H-passivated Si(110) (one H per top-layer Si) after substitution of F for H at 9.6 nm⁻², recoil ejection of F from the surface, 1.25 nm² slab at 0 K, F launched along the outward normal from 0.05 Å below the top atom, 1 bond to substrate Si by r2SCAN meta-GGA -> length of the F-Si bond anchoring it to the surface prior to recoil 1.61 Å, initial Bader charge of the F recoil atom -0.84 e
Pca2₁ ZrO₂ with Sr on 3.12% and Nb on 6.25% of the cation sites, zero external stress, random alloy modelled by one Zr₂₉Nb₂SrO₆₄ SQS by r2SCAN+rVV10 -> volume per cation 34.04 Å^3, mean polar displacement of the anions from their fluorite sites 0.289 Å
pristine Rh(111), C atom (in CH3; bonded to 3 H, and to 2 Rh of the surface) of the adsorbed product of the step AlMe3 → AlMe2* + Me*, at a coverage of 1.01/nm² by r2SCAN ΔSCF on r2SCAN+rVV10 geometries (remark: not checked against measurements; the product may have lower forms) -> C 1s CLS (reference: C bonded to 3 H and Al in TMAl gas, WF of the adsorbate-free surface added) -0.47 eV, initial-state part of the C 1s shift (relative to C bonded to 3 H and Al in gaseous AlMe3, after adding the adsorbate-free surface's work function) 2.85 eV, final-state (screening) part of the C 1s shift (relative to C bonded to 3 H and Al in gaseous AlMe3, after adding the adsorbate-free surface's work function) -3.32 eV
NH₃-assisted hydrolysis of the Si–N bond in the silicon nitride cluster model Si(NHSiH₃)F₂-NHSiH₃ in aqueous solution, associative pathway, 3 additional explicit waters, etchant concentration 1 mol/L by r2SCAN-D4/SMD//B3LYP-D4 (remark: this method missed its lab check) -> Gibbs energy change ΔG for forming the prereaction complex from the separated reactants at 25 °C 23.3 kJ mol⁻¹, first transition-state free energy with respect to infinitely separated reactants (silicon–oxygen bond formation and hydrogen transfer, 25 °C) 34.5 kJ mol⁻¹, Gibbs free energy at 25 °C of adduct intermediate Int1 referenced to the infinitely separated reactants -24.1 kJ mol⁻¹, ΔG of TS2 vs. separated reactants (H transfer, 25 °C) -4.4 kJ mol⁻¹, Gibbs free energy of the second intermediate (adduct) relative to the separated reactants at 25 °C -7.6 kJ mol⁻¹, Int3 adduct free energy vs. free reactants (25 °C) 3.4 kJ mol⁻¹
GaN (gallium mononitride), Ga monovacancy next to a Sc substitutional on Ga, charge -2, spin 1/2, about C1 symmetry, nucleus: Sc with 4 N at 1.94 to 2.17 Å, part of the defect, 4.59 Å from the atom with the most spin by DD-PBE0 on HSE06 geometries (remark: transition-metal guests' couplings missed their lab check) -> a_iso(⁴⁵Sc) -0.37 MHz, b(⁴⁵Sc) (where A_∥ = a + 2b) -0.32 MHz
pristine Mo(110), Cl atom (bonded to Ta) of intact adsorbed TaCl5, at a coverage of 0.89/nm² by r2SCAN ΔSCF on r2SCAN+rVV10 geometries (remark: not checked against measurements; at best metastable, as a reacted form is lower; a charge-transfer final state, so the main line may lie higher) -> ΔE_B(Cl 2p3/2) + Φ(adsorbate-free surface), relative to the average over 5 Cl bonded to Ta in gaseous TaCl₅ -3.90 eV, final-state (screening) part of the Cl 2p3/2 shift (relative to Cl bonded to Ta in gaseous TaCl5, a mean over 5 such atoms, after adding the adsorbate-free surface's work function) -1.94 eV
a-GaZnO (Ga:Zn = 2:1), O atom (bonded to 2 Ga and 1 Zn; 3.47 Å from the defect) at an O vacancy holding one H (charge +1; as H on metal; the missing O was bonded to 2 Ga and 1 Zn; nearest metals Zn at 1.7 Å, Ga at 1.8 Å, Ga at 3.1 Å, Ga at 3.3 Å and Ga at 3.3 Å) by r2SCAN meta-GGA (remark: such values missed their lab check; a learned potential made the glass) -> ¹⁷O QCC (C_Q) 5.16 MHz, quadrupole asymmetry parameter η 0.29
the gas-phase ligand exchange RhCl3 + BBr3 → RhBrCl2 + BBr2Cl by ωB97X-D3(BJ) (remark: a ground state's spin is unsure) -> reaction entropy ΔS_r (298 K, 1 bar) 16.1 J/(mol K), zero-point energy difference (products minus reactants) 0.6 kJ mol⁻¹